Computed values

| Crystal | Symmetry | System | experiment | Theory | Remark | Result |
|---|---|---|---|---|---|---|
| AlGaInAs<sub>3</sub> | No. 156 | - | - | DFT-LDA | doubtful: it includes the strain energy of another functional's geometry | enthalpy of formation -0.3 eV per atom |
| BeAu(0 0 1) surface | No. 198 | 9.3 Å film | - | PBEsol+D3(BJ) | - | WF 4.3 eV |
| sillimanite (Al<sub>2</sub>SiO<sub>5</sub>) | No. 62 | F<sub>O</sub> center (next to 1 Si), 1 in 20 | - | GGA-PBEsol | - | substitution energy 3.6 eV |
| Si<sub>2</sub>N<sub>2</sub>O | No. 36 | - | - | PBE0@PBE | - | calculated smallest direct gap 7.258 eV |
| ZnSiN<sub>2</sub> | No. 160 | O<sub>N</sub> center (next to 3 Si and 1 Zn), 1 in 14 | - | DFT-LDA | doubtful | total magnetic moment per cell 0.000 μ_B; largest on-site spin moment 0.000 μ_B |
| YCBr | - | free-standing 2D crystal | - | GGA-PBEsol | - | a-axis lattice constant 3.725 Å; unit cell dimension b 6.897 Å; mean NN distance 2.166 Å; out-of-plane distance between the outermost atoms 6.623 Å; mean bond length at the Br site for 3-fold coordination 2.903 Å |
| Pt8GeSi3 | C2/m | neutral Ge-on-Pt antisite (next to 2 Ge, 6 Pt and 2 Si), 24-atom cell, from the pure elements | - | GGA-PBEsol | - | formation energy E<sub>f</sub> 2.3 eV |
| SnHfSe<sub>4</sub> | No. 7 | - | - | GGA-PBE | - | V/N 24 Å³/atom |
| NiSi(1 1 0) surface | No. 59 | 4.4 Å film | - | GGA-PBEsol | - | surface energy γ 1.2 J/m² |
| MoWN<sub>2</sub>(10-10) surface | No. 164 | 9.8 Å film | - | r2SCAN meta-GGA | - | WF 4.3 eV |
| alpha′-Ga<sub>2</sub>S<sub>3</sub>(0 1 0) surface | No. 9 | 9.8 Å film | bulk Ga2S3 (Cc): band gap 3.4 eV | HSE06@PBE | - | calculated smallest direct gap 2.831 eV |
| GaAlN2 | P3m1 | (11-20) surface, 9.5 Å film | - | PET-OMat-S (machine-learned potential) | - | surface energy γ 2.0 J/m² |